{"formula": "LiSrYMg3N4", "sg": "Pc, No. 7", "xc": "DFT-HSE06", "theoretical min. direct gap [eV]": 3.11, "theoretical band gap with SOC [eV]": 3.10}
{"formula": "RbNaO", "sg": "R-3m, No. 166", "xc": "DFT-HSE06", "theoretical min. direct gap [eV]": 2.61}
{"formula": "TlGeCl3", "sg": "Pc, No. 7", "xc": "r2SCAN+rVV10", "theoretical min. direct gap [eV]": 3.28}
{"formula": "Li2MoO4", "sg": "Pnma", "xc": "r2SCAN+U+rVV10", "theoretical min. direct gap [eV]": 4.66}